cobalt disilicide in Fm-3m, P bound to the Co vacancy | PBEsol on rescaled r²SCAN geometries (remark: not checked against measurements) | log10 of the vacancy concentration per host atom required to trap 50% of the P at 100 °C: -22.4 | log10 of the vacancy concentration per host atom required to trap 50% of the P at 400 °C: -12.3 | log10 of the vacancy concentration per host atom required to trap 50% of the P at 800 °C: -7.7